Computed values

Q: What does r2SCAN+rVV10 give for Se1 Te1 Zn2 (P-4m2, No. 115)?
A: The magnetization M is 0.00 Bohr magnetons per atom.

Q: What does r2SCAN+U give for spinel MnFe2O4 (Fd-3m)?
A: The magnetization M is 0.71 Bohr magnetons per atom.
When it is measured, the saturation moment per atom is 0.65 μB (spinel).

Q: What does DFT-r2SCAN give for CaSe2 (P4/nmm)?
A: The magnetization M is 0.00 Bohr magnetons per atom.

Task: estimate the r2SCAN+rVV10 result for Cu2 Ge1 S3 Te1 Zn1 (Cm, No. 8).
Answer: magnetization M 0.00 Bohr magnetons per atom

Q: What does r2SCAN+U+rVV10 give for Mn3 O12 Se4 (P-1, No. 2) (remark: the magnetic order is undecided)?
A: The magnetization M is 0.68 Bohr magnetons per atom.

Task: estimate the DFT-r2SCAN result for TiV3Ga2C2 (P3m1).
Answer: magnetization M 0.00 Bohr magnetons per atom

Q: What does DFT-r2SCAN give for B1 Ca2 Ir2 Si2 (C2/m, No. 12)?
A: The magnetization M is 0.00 Bohr magnetons per atom.

Task: estimate the DFT-r2SCAN result for Ca3 O7 Sn2 (Cmc2<sub>1</sub>, No. 36).
Answer: magnetization M 0.00 Bohr magnetons per atom